r2SCAN run on Cs2NaRhF6 (space group Fm-3m), +3% biaxial strain in the (001) plane finished: V/N = 17.2 A^3/atom
r2SCAN run on Li₂NaTaS₄ (space group #111) finished: V/N = 31.8 A^3/atom
optB88-vdW run on BaScSiF (space group P4/nmm) finished: calculated minimum direct band gap = 0.589 eV
PET-MAD-S 1.6 (machine-learned potential) run on InAlSb₂ (space group #156) finished: highest zone-center phonon frequency of the computed cell = 308.4 1/cm
HSE06 run on Sc₂SnP (space group #166) finished: lowest ω_opt(Γ) (< 0 if imaginary) = 104.3 1/cm
r2SCAN-L run on Al₄PAs₂Sb (space group #115) finished: calculated minimum direct band gap = 1.320 eV
TM run on Pt₅Au (space group #123), at 10 GPa finished: V/N = 14.9 A^3/atom
HSE06 run on AgCuBi (space group #216) finished: calculated band-gap energy = 0.00 eV
r2SCAN run on In₄AsSb₃ (space group #25) finished: V/N = 33.5 A^3/atom
B1WC run on WSTe (space group #164), (0001) plane strained biaxially by +0.8% finished: calculated minimum direct band gap = 2.120 eV
HISS run on ScMnNiPt (space group #216) finished: average DOS within approximately ±0.2 eV of the Fermi level = 0.210 states/eV per atom, spin polarization P close to the Fermi level = 83.43 %, maximum site-projected spin moment = 4.505 μ_B
HSE06 run on Cu₂CdTiS₄ (space group #121) finished: V/N = 20.4 A^3/atom
EV93 run on ZrSn2S3Se3 (space group P3m1) finished: hole eff. mass (directional harmonic avg.) = 0.374 mₑ
r2SCAN run on K2PbZrTe4 (space group P2/m) finished: hole eff. mass (directional harmonic avg.) = 0.363 mₑ
HSE06 run on HfSiO4 (space group I41/amd), at 10 GPa finished: calculated band-gap energy = 6.99 eV [experiment: HfSiO4 (amorphous) at ambient pressure: band gap = 6.0 eV]
r2SCAN run on Ca₄Zn₂NiRu₃ (space group #8) finished: average DOS within approximately ±0.4 eV of the Fermi level = 0.564 states/eV per atom, highest zone-center phonon frequency of the computed cell = 249.2 1/cm, mixing energy relative to Ca₂ZnNi₂ and Ca₂ZnRu₂ in the Immm structure = 29.55 meV/atom